Simulation summary

Q: What does DFT-r2SCAN give for NbMnCo2 intermetallic [Fm-3m, No. 225]?
A: The 4d orbital population per Nb atom (occupied states) is 4.5, the DOS-weighted average of E − E_F over occupied Nb 4d states is -2.79 eV, the 3d orbital population per Mn atom (occupied states) is 5.6, the DOS-weighted average of E − E_F over occupied Mn 3d states is -2.63 eV, the 3d orbital population per Co atom (occupied states) is 7.8 and the DOS-weighted average of E − E_F over occupied Co 3d states is -2.35 eV.

Task: estimate the DFT-r2SCAN result for Pb3Pd2RhY2Yb [Amm2, No. 38].
Answer: 5d orbital population per Yb atom (occupied states) 1.9, DOS-weighted average of E − E_F over occupied Yb 5d states -3.34 eV, 4f orbital population per Yb atom (occupied states) 13.7, DOS-weighted average of E − E_F over occupied Yb 4f states -0.61 eV, 4d orbital population per Y atom (occupied states) 1.9 and DOS-weighted average of E − E_F over occupied Y 4d states -2.35 eV

Q: What does r²SCAN+rVV10 give for In6SnBi2 [C2/m]?
A: The 5s orbital population per In atom (occupied states) is 1.3, the DOS-weighted average of E − E_F over occupied In 5s states is -4.90 eV, the 5p orbital population per In atom (occupied states) is 1.7, the DOS-weighted average of E − E_F over occupied In 5p states is -3.47 eV, the 5s orbital population per Sn atom (occupied states) is 1.5 and the DOS-weighted average of E − E_F over occupied Sn 5s states is -6.79 eV.

Q: What does DFT-r2SCAN give for AmCm3(PO4)4 [Cm, No. 8]?
A: The per-atom curium 5f orbital population (occupied states) is 7.1, the ε_5f − E_VBM (Cm, occupied states) is -1.78 eV, the 3p orbital population per P atom (occupied states) is 1.0, the centroid of the occupied P 3p PDOS (E_VBM = 0) is -6.84 eV, the 2p orbital population per O atom (occupied states) is 4.9 and the centroid of the occupied O 2p PDOS (E_VBM = 0) is -4.43 eV.

Q: What does r²SCAN+rVV10 give for lanthanum nickel phosphide (La2NiP) [Cmcm, No. 63]?
A: The 3p orbital population per P atom (occupied states) is 3.8 and the DOS-weighted average of E − E_F over occupied P 3p states is -2.42 eV.

Task: estimate the r²SCAN+rVV10 result for C4H6ClCuN10 [P2/c].
Answer: 3d orbital population per Cu atom (occupied states) 9.5, centroid of the occupied Cu 3d PDOS (E_VBM = 0) -1.06 eV, 2p orbital population per C atom (occupied states) 2.4, centroid of the occupied C 2p PDOS (E_VBM = 0) -6.44 eV, 2p orbital population per N atom (occupied states) 2.9 and centroid of the occupied N 2p PDOS (E_VBM = 0) -5.64 eV

Task: estimate the DFT-r2SCAN result for UPb2TeO8 [P21/c, No. 14].
Answer: 2p orbital population per O atom (occupied states) 4.8 and centroid of the occupied O 2p PDOS (E_VBM = 0) -2.48 eV

Q: What does r²SCAN+rVV10 give for Ag2KSbBr8 [P-1, No. 2]?
A: The 3p orbital population per K atom (occupied states) is 6.0, the DOS-weighted average of E − E_F over occupied K 3p states is -13.16 eV, the 4d orbital population per Ag atom (occupied states) is 9.8, the DOS-weighted average of E − E_F over occupied Ag 4d states is -3.22 eV, the 5s orbital population per Sb atom (occupied states) is 1.7 and the DOS-weighted average of E − E_F over occupied Sb 5s states is -9.22 eV.

Task: estimate the DFT-r2SCAN result for AuIn intermetallic [Pnma, No. 62].
Answer: 5d orbital population per Au atom (occupied states) 9.6, DOS-weighted average of E − E_F over occupied Au 5d states -5.05 eV, 5s orbital population per In atom (occupied states) 1.3, DOS-weighted average of E − E_F over occupied In 5s states -5.47 eV, 5p orbital population per In atom (occupied states) 2.0 and DOS-weighted average of E − E_F over occupied In 5p states -3.86 eV

Task: estimate the DFT-r2SCAN result for Hf2MoSn [P4/mmm].
Answer: 5p orbital population per Sn atom (occupied states) 2.9 and DOS-weighted average of E − E_F over occupied Sn 5p states -3.45 eV

Q: What does DFT-r2SCAN give for LaMgCu4Al2 intermetallic [R-3m, No. 166]?
A: The 5d orbital population per La atom (occupied states) is 2.3, the DOS-weighted average of E − E_F over occupied La 5d states is -1.79 eV, the 4f orbital population per La atom (occupied states) is 0.1, the DOS-weighted average of E − E_F over occupied La 4f states is -1.63 eV, the 3d orbital population per Cu atom (occupied states) is 9.7 and the DOS-weighted average of E − E_F over occupied Cu 3d states is -3.39 eV.

Task: estimate the DFT-r2SCAN result for Cr2FePd8 intermetallic [C2/m, No. 12].
Answer: 3d orbital population per Cr atom (occupied states) 4.8, DOS-weighted average of E − E_F over occupied Cr 3d states -1.83 eV, 3d orbital population per Fe atom (occupied states) 6.3, DOS-weighted average of E − E_F over occupied Fe 3d states -4.08 eV, 4d orbital population per Pd atom (occupied states) 9.3 and DOS-weighted average of E − E_F over occupied Pd 4d states -2.90 eV